Computed values

With DFT-r2SCAN, we obtain for titanium nitride (TiN) (Fm-3m, #225) (biaxial tension, εxx = εyy, σzz = 0, z ⊥ (100)) (remark: not checked against measurements; approximate; only a few wavevectors were tested) a soft-phonon-limited theoretical strength (true stress) of 26.8 GPa and a biaxial engineering strain at first instability of 5.6 %.
With DFT-r2SCAN, we obtain for tantalum (Ta) (Im-3m, #229) (under uniaxial strain perpendicular to (110), in-plane lattice parameters fixed) (remark: not checked against measurements; approximate; only a few wavevectors were tested) a soft-phonon-limited theoretical strength (true stress) of 18.9 GPa and a tensile engineering strain at first instability of 8.1 %.